DFT results

| Formula | Symmetry | Theory | Result |
|---|---|---|---|
| C20H10F2N2O2 | P2_1/c, #14 | r²SCAN+rVV10 | nearest-neighbour H–N distance 1.03 Å; nearest-neighbour C–H distance 1.08 Å; nearest-neighbour C–O distance 1.24 Å; nearest-neighbour C–F distance 1.35 Å; nearest-neighbour C–N distance 1.36 Å; nearest-neighbour C–C distance 1.37 Å |
| PrCuO2 | R-3m | r²SCAN | average Pr Bader charge 2.21 e; average Cu Bader charge 0.52 e; average O Bader charge -1.37 e |